Simulation summary

According to LDA, niobium molybdenum nitride (NbMoN2) [P3m1] has a density of states within about 0.2 eV of the Fermi energy of 0.595 states/eV per atom and a Fermi velocity averaged over the Fermi surface of 3.249 10⁵ m/s.

At the SevenNet-0 (machine-learned potential) level, Ti3SiO8 [R-3] shows an E_form of -2.77 eV per atom.

At the r²SCAN level, strontium cobalt rhodium oxide (Sr6Co2Rh3O15) [R32] shows a magnetization M of 0.12 Bohr magnetons per atom.

According to GGA-PBEsol, hexagonal diamond elemental silicon [P6_3/mmc] ((10-10) plane strained biaxially by +0.5%) has a softest optical mode frequency at q = 0 (negative if unstable) of 96.27 1/cm.